Simulation summary

SnSb2Se2Te2, sheet, uniaxial strain of +1.6% parallel to the shortest primitive vector by rSCAN (remark: doubtful) => electron affinity 4.43 eV
AlBAs2, sheet by DFT (PBEsol) => electron affinity 3.73 eV
ordered GeS0.5Se0.5, sheet, +0.5% in-plane biaxial strain by DFT (PBEsol) => electron affinity 3.39 eV
InSb3S6, sheet by HSE06@PBE (remark: doubtful) => electron affinity 4.50 eV
Sn2S3Se, sheet, +1.5% uniaxial strain along a shortest lattice vector by HSE06 hybrid DFT => electron affinity 5.10 eV
Pb2Si4As3P3, sheet, on the lattice of Si4Ge2As3P3 by HSE06@PBE (remark: doubtful) => electron affinity 3.83 eV
GeO, sheet, constrained to the NiO lattice by HSE06 hybrid DFT => electron affinity 3.29 eV
Sn2PtSSe5, sheet, +3% in-plane biaxial strain by PBE0@PBE (remark: doubtful) => electron affinity 4.36 eV
SnZnPCl, sheet by HSE03 (remark: doubtful) => electron affinity 4.25 eV
HfSn3S8, sheet, -1% in-plane biaxial strain by DFT (PBE) => electron affinity 5.84 eV
SnSe, sheet by RPBE (remark: doubtful: it relaxed to a cell whose proportions differ from the given one's by over 8%) => electron affinity 3.24 eV
Bi2Te2S, sheet, +2% in-plane biaxial strain by DFT (PBE) => electron affinity 4.82 eV
GeS, sheet, uniaxial ΔL/L0 = -0.8% along the in-plane direction orthogonal to a shortest lattice vector by HSE06@PBE => electron affinity 2.96 eV
GeBi2Te4, sheet, +1.5% in-plane biaxial strain by HSE06 hybrid DFT (remark: doubtful) => electron affinity 5.21 eV
GeSe, sheet by HSE06@PBE => electron affinity 3.14 eV
ordered W0.5Mo0.5Se2, sheet, +2.4% in-plane biaxial strain by DFT (PBEsol) => electron affinity 4.01 eV
GeS2, sheet, uniaxial ΔL/L0 = +3% along the in-plane direction orthogonal to a shortest lattice vector by WC => electron affinity 4.49 eV
TiSnF8, sheet by HSEsol => electron affinity 6.42 eV
Mo3S4Te2, sheet, uniaxial strain of -1.6% parallel to the shortest primitive vector by DFT (PBE) (remark: doubtful) => electron affinity 3.34 eV
W2MoO6, sheet by DFT (PBEsol) => electron affinity 5.22 eV
W2MoS5Se, sheet by DFT (PBEsol) (remark: doubtful) => electron affinity 4.18 eV
SnTe, sheet by DFT-LDA => electron affinity 3.61 eV
CdSc2Se4, sheet by HSE06 hybrid DFT => electron affinity 3.75 eV
WMoS4, sheet by DFT (PBEsol) => electron affinity 5.65 eV
GeSb2Te4, sheet, -1% in-plane biaxial strain by HSE06 hybrid DFT (remark: doubtful) => electron affinity 4.03 eV
AsP, sheet by DFT (PBE) => electron affinity 3.90 eV
BiSbGa2Te6, sheet by WC (remark: doubtful) => electron affinity 4.62 eV
WMoSe3Te, sheet, +0.75% uniaxial strain along a shortest lattice vector by rev-vdW-DF2 (remark: doubtful) => electron affinity 4.16 eV
ordered Sn0.5Ge0.5Bi2Se4, sheet by r2SCAN meta-GGA (remark: doubtful) => electron affinity 5.74 eV
Sn2AsPCl2, sheet by r²SCAN+SOC (remark: doubtful) => electron affinity 4.13 eV
MgO, sheet by RPBE => electron affinity 1.90 eV
Bi5SbSe9, sheet by HSE06@PBE => electron affinity 4.78 eV